Simulation summary

Compound & Case & Functional & Remark & Result \\
\hline
C on Ga's site with added H near the interface of Si3N4 on the polar faces of GaN & distance from interface 1 3.7 Å, within GaN, (0001) Ga-face in contact with Si$_3$N$_4$ & HISS & one site in one model; the passivant doesn't stay bonded at the defect; not checked against measurements & passivation reaction energy (negative if exothermic) exchanging atoms with H2 molecules (Fermi level at mid-gap of GaN) -1.32 eV \\
hydroxylated (101) face of α-cristobalite SiO$_2$ with 4.9 OH nm⁻² present as single silanols & band of the umbrella of CH3 bonded to Si (3 modes per cell) at the reacting site before the step O-SiMe3* + Al2Me6 → O-Al2Me5* + SiMe4 (earlier: SiMe3(NMe2) binds at O-H and loses NMe2 as HNMe2), cell area 1.6 nm² & rev-vdW-DF2 & such values missed their lab check in r2SCAN+rVV10 & harmonic wavenumber (intensity-weighted mean) 1243 cm-1 \\
sinoite (disilicon dinitride oxide) & Sb replacing Si, spin magnetic moments of 0 and 1 μB in charge states -1 and -2, respectively & r²SCAN & one charge is never the lowest (negative U); the same atoms are lower as another defect; such energies were too low in their lab check & vertical photoionization energy (electron release from charge -2) 2.20 eV; vertical emission energy if radiative (hole capture at charge -2) 3.43 eV \\
adsorbed S atom on NiSi$_2$(111) with Si termination & 2.0 sulfur atoms per square nanometre, energetically most favourable site & rev-vdW-DF2 & this method missed its lab check on pure metals & adsorption energy (S taken from gaseous H2S minus H2, negative if exothermic) -1.04 eV \\